First-principles data

Crystal & Symmetry & Case & Theory & Remark & Result \\
\hline
rhombohedral GaAlO3 & R32 & - & r2SCAN & - & lattice thermal conductivity in its best direction at 300 K by the Boltzmann equation in r2SCAN 15.73 W/(m K) \\
ZnWMoN4 & R3m & (11-20) surface & r2SCAN & - & ionization energy 3.9 eV \\
rhombohedral MgHgO2 & R-3m & - & a fit to the RPA's screening (on r2SCAN's bands) & - & inverse range of the screening 1.35 Å⁻¹ \\
monoclinic Bi2MgTiO6 & P2_1/c & - & HSE06 & - & formation energy -2.1 eV/atom \\
tetragonal AgBS2 & I-42d & carriers: both & PBEsol, with HSE06's band energies & - & acoustic phonons' share of the electrons' resistance, to the nearest 5% 20 %; electrons' density-of-states mass on HSE06's bands 0.36 mₑ; hole mobility from full matrix elements, along the best axis 41 cm²/(V s); hole mobility in the basal plane, where the crystal is tetragonal, trigonal or hexagonal 41 cm²/(V s); hole mobility along c, where the crystal is tetragonal, trigonal or hexagonal 27 cm²/(V s); weighted hole mobility, the mobility times the density-of-states mass to the power 3/2 220 cm²/(V s) \\
monoclinic TiPoO4(011) surface & C2/c & - & r2SCAN & - & ionization energy 6.2 eV \\
tetragonal LiZnGaN2 & P-4m2 & - & ensemble Monte Carlo (on r2SCAN's valleys corrected by HSE06) & - & fall of the electrons' velocity between the field of its maximum and twice that field 31 %; maximum drift velocity of electrons 3.05 10⁷ cm/s; field at which electrons reach 90% of their maximum velocity 110 kV/cm; electron mobility along the field by Monte Carlo 1700 cm²/(V s); field at the electrons' peak velocity 150 kV/cm; mean energy of electrons at 300 kV/cm 1.247 eV \\
tetragonal HfPdAu & I4mm & - & r2SCAN & - & root-mean-square Fermi velocity 6.57 10⁵ m/s; plasma frequency along a 4.83 eV; plasma frequency along b 4.83 eV; plasma frequency along c 4.07 eV \\
monoclinic Mg3Ga3N5(001) surface & P2/m & - & r2SCAN & - & ionization energy 3.7 eV \\
Pb4HfSn2TeO13 & P21 & - & HSE06 & - & computed band gap 2.6 eV \\
monoclinic Cs3AlO3 & P2_1/c & temperature: 300 & HSE06 & - & lattice thermal conductivity along c at 300 K by the Boltzmann equation in HSE06 0.63 W/(m K) \\
NaMoO2 & R-3m & - & r2SCAN+U & - & largest atomic moment 1.76 μB; magnetisation 0.00 T; lead of parallel spins over the best other order -121 meV per magnetic atom \\
orthorhombic K2LiVO4 & P2_12_12_1 & - & PBEsol & - & bulk modulus 34 GPa \\
behierite (TaBO4) & - & gap: G0W0 & MPB, on r2SCAN with the gap of G0W0 from r2SCAN & - & shortest wavelength at which a waveguide's dispersion is anomalous 494 nm \\
rhombohedral Ti3NbB3O13 & R3 & - & DD-RSH-CAM with spin-orbit coupling & - & computed band gap 5.1 eV \\
hexagonal Mo2O3 & P6_322 & temperature: 300 & Boltzmann equation in the hybrid HSE06 & relaxed again to an a axis 7% shorter than its try's & mean width of the phonons, as a share of their frequency, in HSE06 at 300 K 1.0 %; share of the lattice thermal conductivity that is tunnelling between modes at 300 K by the Boltzmann equation in HSE06 2.26 % \\